## Ga1 Ge1 Li1 [P6$_3$mc]
DFT (PBEsol) results
formation energy: -0.29 eV per atom

## As1 B2 Sb1 [P$\bar{4}$m2], at 4 GPa
PET-OMat-S (machine-learned potential) results
average lattice thermal conductivity at 300 K: 283.2 W/mK
lattice thermal conductivity perpendicular to the c axis at 300 K: 321.1 W/mK
c-axis lattice thermal conductivity at 300 K: 207.4 W/mK
isotopically pure lattice thermal conductivity κ$_{pure}$ at 300 K, averaged over x, y and z: 357.7 W/mK